Calculated properties

Crystal, Space group, Case, Functional, Remark, Result
L1₂-ordered AgPt3, -, -1% uniaxial deformation along [110], optB88-vdW, -, lowest zone-center optical phonon frequency (negative if imaginary) 114.6 cm⁻¹
Ga2Al2InCuO8, "Imm2, No. 44", -, r²SCAN, -, maximum zone-centre vibrational frequency of the computational cell 761.4 cm⁻¹; mixing energy relative to CuInAl4O8 and CuInGa4O8 in the F-43m structure 3.020 meV atom⁻¹
GdTeSe2O, P4/nmm, +3.6% shear strain between [100] and [001], PET-OMat-S (machine-learned potential), without LO-TO splitting, highest optical phonon frequency at Γ 435 cm⁻¹
MoWSSe3, "P3m1, No. 156", -, RPA@r²SCAN, -, formation energy from the elements -0.76 eV/atom
PdNi2Sn4, R-3m, at 4 GPa, HSE12, -, cell volume per atom 18.2 Å3/atom
CdBa2TeO6, "R-3, No. 148", biaxially strained by +1.2% in the (0001) plane, GGA-PBEsol, -, energy difference ΔE with respect to the unstrained lattice 2.587 meV atom⁻¹; mean in-plane normal stress in the tension-positive convention 2.358 GPa
Y4Sr3O9, "R3, No. 146", -, HSE, -, calculated energy gap 5.23 eV
sphalerite (ZnS), -, -1% uniaxial deformation along [001], PBEsol+U+D3(BJ)-ATM, -, energy difference ΔE with respect to the unstrained lattice 0.330 meV atom⁻¹; stress along the uniaxial loading direction (positive for tension) -0.550 GPa
GaZrCa, "P4/nmm, No. 129", -, r²SCAN, -, cell volume per atom 25.7 Å3/atom
AlIn2ScN4, "R-3m, No. 166", -, GGA-PBEsol, -, Debye temperature ΘD from the average sound velocity 620.9 K
BeAg2GeTe3Se, P1, +1.5% biaxial strain in the (001) plane, r²SCAN, -, lowest zone-center optical phonon frequency (negative if imaginary) 28.73 cm⁻¹
MoNbSeTe3, "P3m1, No. 156", biaxially strained by +1.5% in the (0001) plane, r²SCAN, -, total magnetic moment per atom 0.14 Bohr magnetons per atom
CuZn2GaTe4, I-42m, +1.6% biaxial strain in the (100) plane, HSE, -, calculated lowest direct band-gap energy E_dir 1.555 eV; energy difference ΔE with respect to the unstrained lattice 3.061 meV atom⁻¹; mean in-plane normal stress in the tension-positive convention 1.059 GPa
Ag2PbSe2, "P-3m1, No. 164", -, vdW-DF2, without LO-TO splitting, highest optical phonon frequency at Γ 138 cm⁻¹
CeZn2GaAl, Imm2, -, r²SCAN, -, formation energy from the elements -0.50 eV/atom
GaInCu2Se2S2, "Fmm2, No. 42", -, HSE, -, cell volume per atom 21.8 Å3/atom